crystal  system  functional  density of electronic states g(E) within roughly 0.2 eV on either side of the Fermi level [states/eV per atom]
Si2TaTi  (11-20)-oriented film, ~7 Å thick ({110} of the parent cubic lattice)  r2SCAN+rVV10  0.690